DFT results

[r²SCAN on r²SCAN+rVV10 geometries] N on the O sublattice at the 180° domain boundary on (100) in polar orthorhombic Hf0.5Zr0.5O2 (Pca2_1, No. 29), with the tetragonal pattern reversed and the polar layers in register, cations ordered in planes that alternate along c, charge -1, defect at (0.25, 0.75, 0.25) of the non-polar parent's cell, 3-fold O site, one defect per 51 Å² of wall (remark: not checked against measurements; uncorrected for its images' field, which can attract the wall): absolute difference in defect energy between the two domains = 0.003 eV